DFT results

Calculations on partially Cl-substituted Si(100)-(2×1) with one OH and one H per dimer and all OH on the same side of the row, 0.8 OH nm⁻² exchanged for Cl (1.18 nm² supercell) with r2SCAN+rVV10 yield an avg. Bader partial charge, added Cl on 1 Si of -0.78 e and a mean Cl-Si bond length for added Cl bonded to 1 Si of 2.094 Å.
With r2SCAN+rVV10, we obtain for rearranged F-containing amorphous SiO$_{2}$ after adsorption of 4.1 HF/nm² (1.45 nm² supercell) (remark: a rebuilt layer, which a real surface needn't reach; one patch of a glass that a learned potential made) an avg. Bader partial charge, added F on 1 Si of -0.86 e and a mean F-Si bond length for added F bonded to 1 Si of 1.572 Å.
With r2SCAN+rVV10, we obtain for N/Cu(100) with 15.8 N atoms nm⁻² adsorbed on the originally clean surface (1.01 nm² supercell) (remark: a rebuilt layer, which a real surface needn't reach) a mean atoms-in-molecules (AIM) charge on added N attached to 5 Cu and sitting more than 0.6 Å below the highest of them of -1.24 e and a mean N–Cu bond distance for added N coordinated to 5 Cu and lying more than 0.6 Å below at least one of them of 1.891 Å.
With r2SCAN+rVV10, we obtain for rearranged OH-terminated amorphous InGaZnO$_{4}$ after adsorption of 6.9 HF/nm² (1.16 nm² supercell) (remark: a rebuilt layer, which a real surface needn't reach; one patch of a glass that a learned potential made) an avg. Bader partial charge, added H on 1 O of 0.64 e and a mean H-O bond length for added H bonded to 1 O of 0.983 Å.
With r2SCAN+rVV10, we obtain for the previously adsorbate-free (10$\bar{1}$0) face of AlN loaded with 1.1 HCl per square nanometer (0.93 nm² supercell) an avg. Bader partial charge, added Cl on 1 Al of -0.85 e and a mean Cl-Al bond length for added Cl bonded to 1 Al of 2.142 Å.
With r2SCAN+rVV10, we obtain for S/Ir(111) with 1.3 S atoms nm⁻² adsorbed on the originally clean surface (0.76 nm² supercell) an avg. Bader charge of S(ads) (fcc hollow, bound to 3 Ir) of -0.25 e and an average d(S–Ir) (added S at fcc site, bound to 3 Ir) of 2.294 Å.
With r2SCAN+rVV10, we obtain for amorphous HfO$_{2}$ with an initial OH coverage of 6.7 nm⁻², after substitution of 1.7 OH/nm² by Br (1.20 nm² supercell) (remark: a rebuilt layer, which a real surface needn't reach; one patch of a glass that a learned potential made) an avg. Bader partial charge, added Br on 1 Hf of -0.71 e and a mean Br-Hf bond length for added Br bonded to 1 Hf of 2.673 Å.
Calculations on the previously adsorbate-free (10$\bar{1}$0) face of GaN loaded with 4.1 HCl per square nanometer (0.99 nm² supercell) with r2SCAN+rVV10 yield an avg. Bader partial charge, added H on 1 N of 0.41 e and a mean H-N bond length for added H bonded to 1 N of 1.024 Å.
With r2SCAN+rVV10, we obtain for monolayer MoS$_{2}$ with 0.7 O per nm² adsorbed (1.40 nm² supercell) an avg. Bader partial charge, added O on 1 S of -1.22 e and a mean O-S bond length for added O bonded to 1 S of 1.472 Å.
Calculations on HBr-treated bixbyite In$_{2}$O$_{3}$(111) (bare before treatment, 5.1 HBr/nm² adsorbed) (1.78 nm² supercell) with r2SCAN+rVV10 (remark: a rebuilt layer, which a real surface needn't reach) yield an avg. Bader partial charge, added Br on 2 In of -0.57 e and a mean Br-In bond length for added Br bonded to 2 In of 2.793 Å.
With r2SCAN+rVV10, we obtain for MgO(111) pre-hydroxylated to 13.1 bridging OH/nm², with 9.8 OH/nm² subsequently displaced by Cl (0.92 nm² supercell) (remark: a rebuilt layer, which a real surface needn't reach; this coverage is unstable against its neighbours, or a lower structure was missed) a mean atoms-in-molecules (AIM) charge on added Cl attached to 4 Mg and sitting more than 0.6 Å below the highest of them of -0.90 e and a mean Cl–Mg bond distance for added Cl coordinated to 4 Mg and lying more than 0.6 Å below at least one of them of 2.595 Å.
With r2SCAN+rVV10, we obtain for RuAl(110) + 16.0 Br/nm² (adsorbed on the bare surface) (1.00 nm² supercell) (remark: a rebuilt layer, which a real surface needn't reach; r2SCAN+rVV10's magnetism here may be an artefact) an avg. Bader partial charge, added Br on 1 Al of -0.76 e and a mean Br-Al bond length for added Br bonded to 1 Al of 2.264 Å.